First-principles data

r2SCAN+rVV10 predicts that ordered ZnTe₀.₇₅S₀.₂₅ [I4̄2m] has a theoretical density of 5.47 g cm⁻³ and a cohesive energy per atom of 2.78 eV atom⁻¹. r2SCAN predicts that AuPH [C2/c] has a theoretical density of 4.10 g cm⁻³, an energy above the lowest-energy combination of other phases of 72 meV atom⁻¹ and a cohesive energy per atom of 3.08 eV atom⁻¹. r2SCAN+U predicts that Mn₂O₃ [Cc] has a theoretical density of 5.06 g cm⁻³ and an energy above the lowest-energy combination of other phases of 49 meV atom⁻¹. Measurements on Mn2O3 (phase not stated) find a density of 4.89 g/cm³ (298 K). r2SCAN gives Li₂ZnSiO₄ [Pc] a theoretical density of 3.50 g cm⁻³, an energy above the lowest-energy combination of other phases of -39 meV atom⁻¹ and a cohesive energy per atom of 5.08 eV atom⁻¹. PBE gives Ni₃Te₂ [P2₁/m] a theoretical density of 8.08 g cm⁻³, an energy above the lowest-energy combination of other phases of -14 meV atom⁻¹, a cohesive energy per atom of 3.98 eV atom⁻¹ and a density of states at the Fermi energy of 0.86 per eV per atom. r2SCAN gives double perovskite Ba2YBiO6 [Fm-3m] a theoretical density of 6.96 g cm⁻³, an energy above the lowest-energy combination of other phases of 7 meV atom⁻¹ and a cohesive energy per atom of 5.40 eV atom⁻¹. r2SCAN predicts that Na2LiSb [P63/mmc] has a theoretical density of 2.82 g cm⁻³, an energy above the lowest-energy combination of other phases of -4 meV atom⁻¹ and a cohesive energy per atom of 2.21 eV atom⁻¹. r2SCAN+rVV10 gives CsZnAuS₂ [Cmme] a theoretical density of 5.96 g cm⁻³, an energy above the lowest-energy combination of other phases of -17 meV atom⁻¹ and a cohesive energy per atom of 3.43 eV atom⁻¹. r2SCAN gives Ag₂HgO₂ [I4₁/a] a theoretical density of 8.58 g cm⁻³, an energy above the lowest-energy combination of other phases of 65 meV atom⁻¹ and a cohesive energy per atom of 2.58 eV atom⁻¹. r2SCAN+rVV10 predicts that PbHg2F6 [I4/mmm] has a theoretical density of 8.94 g cm⁻³, an energy above the lowest-energy combination of other phases of 6 meV atom⁻¹ and a cohesive energy per atom of 3.06 eV atom⁻¹. r2SCAN+U predicts that BaFeO3 [C2/m] has a theoretical density of 5.96 g cm⁻³ and an energy above the lowest-energy combination of other phases of 87 meV atom⁻¹. In the lab, BaFeO3 (perovskite type) shows a density of 6.303 g/cm³ (X-ray cell volume). r2SCAN+rVV10 gives BaPd₂Sb₂ [I4/mmm] a theoretical density of 8.02 g cm⁻³, an energy above the lowest-energy combination of other phases of 12 meV atom⁻¹, a cohesive energy per atom of 4.20 eV atom⁻¹ and a density of states at the Fermi energy of 0.39 per eV per atom.